{"formula": "α-cristobalite SiO2(101) with 4.9 single silanols per nm²", "case": "band of the antisymmetric Si-C stretch of CH3 bonded to Si (mixed with the rock of CH3 bonded to Si; one mode per cell) at the reacting site before the step O-SiMe3* + MgCp2 → O-Mg(C5H5)* + Si(C5H5)Me3 (earlier: SiMe3(NMe2) binds at O-H and loses NMe2 as HNMe2), 1.6 nm² cell", "xc": "rev-vdW-DF2", "remark": "not checked against measurements; less sure, as it couples to atoms that were held", "out-of-plane IR intensity per cell [km/mol]": 0.1}